* tetragonal K2Mg2SbBi [#99]: PBEsol formation energy -0.55 eV/atom
* Mg2PbHg4Se7 [R3m]: r2SCAN formation energy -0.60 eV/atom
* Au4InSb3 [Cmmm]: SCAN (remark: doubtful: it includes the strain energy of another functional's geometry) formation energy -0.18 eV/atom
* cubic TaCu3 [#225]: rSCAN (remark: doubtful: it includes the strain energy of another functional's geometry) formation energy 0.12 eV/atom
* hexagonal ZrPdGe [#186]: PET-OMAD-S (machine-learned potential) formation energy -0.89 eV/atom
* trigonal HfSn2WSe8 [#156]: mBEEF (remark: doubtful: it includes the strain energy of another functional's geometry) formation energy -0.47 eV/atom
* orthorhombic ordered Sn0.25Ge0.75S [#47]: HSE06 (remark: doubtful: it includes the strain energy of another functional's geometry) formation energy -0.14 eV/atom
* monoclinic BaSeP2O8 [#12]: HSE06 formation energy -2.09 eV/atom
* trigonal SrZrP2O8 [#164]: PBEsol formation energy -2.91 eV/atom
* LiCu2TaSeS3 [C2]: AM05 (remark: doubtful: it includes the strain energy of another functional's geometry) formation energy -0.75 eV/atom
* monoclinic Pb2Sn2HgS5 [#8]: HSE06 formation energy -0.38 eV/atom
* orthorhombic GaAlO3 [#62]: r2SCAN formation energy -2.63 eV/atom